First-principles data

formula & method & remark & valence offset (film less substrate) [eV] & conduction offset (film less substrate) [eV] \\
\hline
tetragonal ZnSiAs2 (110)/tetragonal Ga2AsP (100) [zincblende (110)] junction & r2SCAN+rVV10 with HSE06 band edges & not checked against measurements & 0.04 & -0.02 \\